ordered In0.125Al0.875N (Cm, monoclinic) by PET-OMat-S (machine-learned potential) => volume 11.2 Å³/atom